unsupported 4-cation-layer (101) slab cleaved from ferroelectric o-HfO2 (Pca21), polar axis c, with 1 × (OH⁻ added on the positive face and H⁺ added on the negative face) per 36 Å² cell
functional: HSE06 on r²SCAN+rVV10 geometries
remark: not checked against measurements; sensitive to the arrangement of H; the k-mesh can miss a band edge
electron affinity χ of the positively poled surface, referenced to the bulk conduction band minimum: 1.10 eV
electron affinity χ of the negatively poled surface, referenced to the bulk conduction band minimum: 1.20 eV